* CuAl₂ intermetallic in I4/mcm, missing Cu atom (VCu): DFT-r2SCAN (remark: this method missed its lab check on diffusion in compounds) migration barrier perpendicular to the c axis 1.39 eV, Q⊥c (formation plus migration), stoichiometric crystal at 300 °C 2.23 eV, activation energy for migration along [001] 0.87 eV, Q∥c (formation plus migration), stoichiometric crystal at 300 °C 1.71 eV
* HfCl₂ + I⁺ + 2e⁻ channel in the electron ionization of gas-phase HfCl₂I: CCSD(T)//ωB97X-D3(BJ) (remark: not checked against measurements; includes a large, rough spin-orbit shift; spin-contaminated) thermochemical threshold at 0 K 13.81 eV
* amorphous In-Zn-O with In:Zn = 1:5, O atom (bonded to 4 Zn; 3.68 Å from the defect) at interstitial H (charge -1; as H on metal; nearest metals Zn at 1.6 Å, In at 2.1 Å, Zn at 2.6 Å, Zn at 3.2 Å and Zn at 3.2 Å): DFT-r2SCAN (remark: not checked against measurements; a learned potential made the glass; usually not the lowest form at this charge; without the cell's charged background, about 0.2 eV higher per unit of positive charge; with the core hole its sign may differ) initial-state O 1s core-level shift (CLS) from the mean O binding energy in the defect-free film 0.06 eV, initial-state O 1s core-level binding energy shift relative to the same atom in the defect-free structure -0.06 eV
* gas-phase reaction Sn(NH2)(NMe2)3 → Sn(NH2)(NMe2)2 + NMe2: PBE0-D3(BJ) length of the Sn-N bond to the dissociating ligand before dissociation 2.020 angstrom, total bond order to the leaving ligand (Wiberg-Mayer analysis) 0.78, relaxed stretching force constant of the bond being broken 260 N/m, net charge on the dissociating ligand in the undissociated reactant from Bader analysis -0.54 e, vertical electronic dissociation energy (unrelaxed fragments) 260 kJ mol⁻¹
* gas-phase reaction Al(acac)Cl2 → Al(CH3C(O)CHC(CH2)O)Cl2 + H, acac: acetylacetonate: rev-vdW-DF2//PBE0-D3(BJ) (remark: not checked against measurements) reaction enthalpy at 298 K 380.7 kJ mol⁻¹
* low-density amorphous structure of InGaZnO₄ at 5.53 grams per cubic centimetre, O atom (bonded to 1 In and 2 Ga; 2.51 Å from the defect) at an O vacancy (charge +2; the missing O was bonded to 2 In and 2 Ga; nearest metals In at 2.3 Å, Ga at 2.5 Å, In at 2.6 Å, Ga at 3.0 Å and Ga at 3.3 Å): DFT-r2SCAN (remark: not checked against measurements; a learned potential made the glass; without the cell's charged background, about 0.2 eV higher per unit of positive charge; with the core hole its sign may differ) initial-state O 1s core-level shift (CLS) from the mean O binding energy in the defect-free film 0.30 eV, initial-state O 1s core-level binding energy shift relative to the same atom in the defect-free structure 0.22 eV
* gas-phase dissociation HfCp2(NH2) → HfCp(NH2) + Cp: ωB97M-V//ωB97X-D3(BJ) (remark: not checked against measurements; spin-contaminated) energy required to break the bond at T = 0 K 4.62 eV
* bare wurtzite ZnO(10-10), ligand transfer O* + CF4 → O-CF3* + F*, which hands F to a top Zn atom (originally bonded to 3 O), 1.34 nm² cell: ωB97M-V//r²SCAN+rVV10 (remark: not checked against measurements) energy barrier from the adsorbed state 2.46 eV, TS energy relative to separated reactants 2.15 eV, reverse activation energy 3.93 eV, effective barrier, defined as the largest rise from any state to a later state 2.46 eV
* the C40 VSi2(0001) / 4 atomic planes of hcp Ru(0001) / C40 VSi2(0001) junction, listed from the bottom up, matched at 1:3:1 surface cells, strained by up to 2.2%, close-packed rows parallel: DFT-r2SCAN (remark: an idealized interface) interlayer spacing (between the lower VSi2 and the Ru) 2.07 Å, shortest Si–Ru bond length across the VSi₂(bottom)/Ru interface 2.47 angstrom, shortest V–Ru bond length across the VSi₂(bottom)/Ru interface 2.62 angstrom
* a-Si₃N₄ surface bearing 4.3 NH₂ groups and 4.3 NH groups per nm², reaction N-H* + HfCp2Cl2 → N-Hf(C5H5)Cl2* + CpH (HfCp2Cl2 = dichlorobis(cyclopentadienyl)hafnium), 1.16 nm² cell: HSE06-D3(BJ)//r²SCAN+rVV10 (remark: r2SCAN+rVV10 missed its lab check on barriers; a higher saddle may lie on the way; its edge-sharing tetrahedra may be unusually reactive; one patch of a glass that a learned potential made; the adsorbed and transition states count from slightly different forms of the surface; the slab has a lower form) reaction barrier from the adsorbed state 1.75 eV
* monoclinic ZrO₂, space group P21/c, doped with strontium (6.25% of cation sites) and containing 3.12% compensating oxygen vacancies, stress-free, one quasi-random Zr30Sr2O62 cell: DFT-r2SCAN (remark: not checked against measurements) relative energy (polar Pca2_1 phase = 0) -14.4 meV per formula unit
* monoclinic ZrO₂, Sr-H pair (Sr_Zr–Hᵢ), charge -1, C1 symmetry, atom: the defect's H, with 1 O and 2 Zr as neighbours: DFT-r2SCAN (remark: the structure may be metastable in r2SCAN) on-site force constant along the stiffest axis (all other atoms fixed) 41.4 eV/Å², second-largest eigenvalue of the single-atom Hessian (all other atoms frozen) 4.36 eV/Å², on-site force constant along the softest direction (all other atoms fixed) 1.07 eV/Å², EZP(H) − EZP(D) in the harmonic approximation 88 meV
* amorphous Ga2O3, O atom (neighbours Ga at 1.85 Å (which has 3 O), Ga at 1.87 Å (5 O), Ga at 1.99 Å (6 O); 2.9 Å from the defect) at an O vacancy holding one H (charge 0; as H on metal; the missing O was bonded to 3 Ga; nearest metals Ga at 1.6 Å, Ga at 1.8 Å, Ga at 2.0 Å, Ga at 3.2 Å and Ga at 3.4 Å): LAK on r²SCAN geometries (remark: a learned potential made the glass; this form is never the stable one in HSE06) s-channel spin population in the atom's projector augmented-wave sphere 0.006 electrons, p-orbital spin population in the atom's PAW sphere 0.065 electrons
* TiO₂:In (rutile, 2 In_Ti + 1 V_O in 8 f.u.), lowest arrangement found, stress-free, space group Imm2: DFT (LDA) (remark: not checked against measurements) theoretical band-gap energy 2.22 eV
* trimethylgallium (TMG) on pristine NiAl(110), coverage 1.08 per nm², reacted: split into GaC2H6 (on Ni) and CH3 (on Al and Ni), 1 Ga-C bond opened: vdW-DF2 (remark: the same calculation in r2SCAN+rVV10 missed its lab check) E_ads for reactive adsorption from the gas phase (negative if exothermic) -0.59 eV
* CH₄ on Si(111) whose top Si atoms each carry one H, coverage 0.87 per nm², intact: r²SCAN+rVV10 (remark: not checked against measurements) adsorption energy (negative if bound) -0.08 eV
* aqueous conversion of [Si(C6H6O7)(OH)3]⁻ (trigonal bipyramidal, singlet, ligand bound by 1 alcohol O and 1 carboxyl O, protonated at carboxyl O ×2) to [Si(C6H5O7)(OH)2]⁻ (square pyramidal, singlet, ligand bound by 1 alcohol O and 2 carboxyl O, protonated at carboxyl O), balanced by liquid water; ligand, in any protonation state: citrate: LC-ωPBE-D3(BJ)/SMD//B3LYP-D4 with no outer waters (remark: not checked against measurements) standard Gibbs energy difference (products − reactants) at 25 °C 7.3 kJ mol⁻¹
* freestanding (010)-oriented HfO₂ thin film 6 cation layers thick, cut from the ferroelectric orthorhombic Pca2_1 phase, polar axis c, with 1 × (O replaced by NH) on each face per 26 Å² cell: LDA on r²SCAN+rVV10 geometries (remark: not checked against measurements; sensitive to the arrangement of H) absolute vacuum-level difference between the two surfaces 0.00 eV
* atomic O adsorbed on Ir(111) precovered with 1.2 (MeCp) per nm², 1.61 nm² cell: r²SCAN+rVV10//rev-vdW-DF2 (remark: the same calculation in rev-vdW-DF2 missed its lab check on clean surfaces; the clean surface's cell may differ in width) change in adsorbate binding energy from the clean surface (positive = weakened, negative = strengthened) -0.02 eV
* Mo, substitutional Mn (MnMo): DFT-PBEsol (remark: a doubtful electronic state; this method missed its lab check) change in defect formation energy at -1.5% volumetric strain under hydrostatic deformation -93 meV, change in defect formation energy at +1.5% volumetric strain under hydrostatic deformation 83 meV, formation energy shift under +2% in-plane biaxial strain on (110) 105 meV, strain-induced shift in formation energy, uniaxial stress along [100], ε = -1% -32 meV, strain-induced shift in formation energy, uniaxial stress along [100], ε = +1% 25 meV
* aqueous cleavage of the Si-O bond of Si(OSi(OH)3)F2-OSi(OH)3 (a cluster model of SiO2) by F⁻, 3 further explicit waters, etchant at 1 mol/L, associative path: PBE0-D3(BJ)/SMD//B3LYP-D4 (remark: this method missed its lab check; in ωB97M-V/SMD it lies below a neighboring minimum, so is no barrier from that side) ΔG(TS4) vs. separated reactants (H transfer, 25 °C) 27.7 kJ mol⁻¹, G_rel of the 5th TS (Si-O bond scission, T = 25 °C, referenced to separated reactants) 29.1 kJ mol⁻¹
* dissociation of SiI₃OC(CH₃)(CHC(CH₃)(O))* into SiI₂OC(CH₃)(CHC(CH₃)(O))* and I* on Si-terminated IrSi(011) (lattice parameters b < a < c): rev-vdW-DF2 (remark: the barrier may be too low, as DFT didn't follow the whole path) r(Si···I) of the scissile bond in the transition structure 3.33 angstrom, rigid-slab imaginary frequency at the first-order saddle point, given as a positive number 23 cm-1, total net Bader charge of the adsorbed species in the TS geometry -1.77 e, ΔE_ZPE‡ for the forward reaction -0.03 eV
* lone Ni adatom on a coherently strained 2 ML Ni overlayer on Co(0001): RPBE (remark: the added element's arrangement is assumed) nearest-neighbour distance to Ni at the saddle point for the most facile hop 2.26 angstrom, Δz from the clean surface's topmost atom, at the saddle point of the hop with the lowest activation energy 1.77 angstrom, q_Bader at the saddle point of the easiest hop 0.07 e, absolute Hirshfeld spin moment of the adatom at the saddle point of the easiest hop 0.93 μB
* gas-phase reaction Al(tBu)3 → Al(tBu)2 + tBu: r²SCAN-D4//PBE0-D3(BJ) (remark: not checked against measurements) bond dissociation enthalpy (BDE) at 298 K 239.3 kJ mol⁻¹
* vacant O site near the boundary between non-crystalline HfO₂ and non-crystalline InGaZnO₄, 4.3 Å into the amorphous HfO2 from interface 1, at a site bonded to 3 Hf: DFT-HSE06 (remark: one site in one model; one charge is only metastable; a nearby site is lower; a lower state of another sort isn't counted; includes a wider rearrangement of the stack; a charge may be bound only by the small cell; a lower structure may be missing; this method missed its lab check) defect level (+2/0) above EV of a-InGaZnO₄ 4.22 eV, EC − Et (+2/0, a-InGaZnO₄) -1.60 eV, defect level (+2/0) above EV of a-HfO₂ 3.85 eV, EC − Et (+2/0, a-HfO₂) 1.71 eV
* gaseous CuCp(OH2), name: aqua(cyclopentadienyl)copper: ωB97M-V//ωB97X-D3(BJ) E(cation//rearranged cation) − E(cation//neutral) -0.15 eV, energy of the optimised anion (weakly bound fragments) relative to the anion at the neutral geometry -0.06 eV
* fluorine interstitial (F_i) in a-In-Ga-Zn-O with In:Ga:Zn = 1:1:4, at a site where it rests at charge -1 as a fluoride ion, with F bonded to Zn at 2.24 Å, In at 2.28 Å, In at 2.32 Å, In at 2.59 Å, Fermi level at the conduction band minimum, against ½F2: HSE06 (relaxed in HSE06) (remark: a learned potential made the glass; not checked against measurements; one site in one model) energy required to form the defect in charge state -1 -3.02 eV
* amorphous indium gallium zinc oxide with an atomic ratio of In:Ga:Zn = 3:2:1, O atom (bonded to 3 In; 2.92 Å from the defect) at interstitial H (charge -1; as H on metal; nearest metals Ga at 1.6 Å, In at 2.5 Å, In at 2.7 Å, Ga at 3.2 Å and Ga at 3.3 Å): DFT-r2SCAN (remark: not checked against measurements; a learned potential made the glass; usually not the lowest form at this charge; includes a lasting rearrangement of the glass; without the cell's charged background, about 0.2 eV higher per unit of positive charge; with the core hole its sign may differ) initial-state O 1s core-level shift (CLS) from the mean O binding energy in the defect-free film 0.21 eV, initial-state O 1s core-level binding energy shift relative to the same atom in the defect-free structure 0.09 eV
* AlH–N(CH₃)₃ bond cleavage in adsorbed AlH(N(CH₃)₃), leaving AlH* and N(CH₃)₃*, on the Al/Ir-terminated (110) surface of IrAl: harmonic transition-state theory on RPBE//rev-vdW-DF2 (remark: the saddle has no imaginary mode on a rigid slab) 300 °C reverse rate constant per site at unit coverages, log10(k/s⁻¹) 8.0
* gas-phase reaction P(tBu)Cl2 → PCl2 + tBu: ωB97M-V//PBE0-D3(BJ) bond dissociation enthalpy (BDE) at 298 K 274.5 kJ mol⁻¹, Gibbs free energy of reaction at 298 K and 1 bar 214 kJ mol⁻¹, Gibbs free energy of reaction at 500 K and 1 bar 173 kJ mol⁻¹, Gibbs free energy of reaction at 700 K and 1 bar 133 kJ mol⁻¹
* hcp Ru (101̄1)[12̄10] symmetric tilt grain boundary containing Cl, one solute atom per 0.66 nm²: RPBE (remark: only its sign in r2SCAN was checked against measurements) ΔW_sep per solute atom (Rice-Wang), as-cleaved solute site, negative for embrittlement -4.60 eV
* amorphous In-Ga-Zn oxide (In:Ga:Zn = 1:3:2), O atom (bonded to 1 In and 2 Ga; 3.33 Å from the defect) at interstitial H (charge -1; as H on metal; nearest metals In at 1.8 Å, Ga at 2.7 Å, Ga at 2.7 Å, Zn at 2.8 Å and Zn at 2.9 Å): DFT-r2SCAN (remark: not checked against measurements; a learned potential made the glass; usually not the lowest form at this charge; without the cell's charged background, about 0.2 eV higher per unit of positive charge; with the core hole its sign may differ) initial-state O 1s core-level shift (CLS) from the mean O binding energy in the defect-free film 0.26 eV, initial-state O 1s core-level binding energy shift relative to the same atom in the defect-free structure 0.02 eV